DFT results

triclinic Pb₈S₄Se₃Te (space group P1̄), neutral antisite Se on the S sublattice (site 2 of 2), 32 atoms per supercell
functional: HSE06
average outward displacement of the defect's nearest neighbors: 0.055 Å
maximum host-atom displacement: 0.077 Å